First-principles data

gaseous V(NtBu)I3⁺, doublet, cation of: (tert-butylimido)triiodovanadium
functional: ωB97X-D3(BJ)
lowest Hirshfeld spin population on one I atom: 0.04
highest Hirshfeld spin population on one I atom: 0.50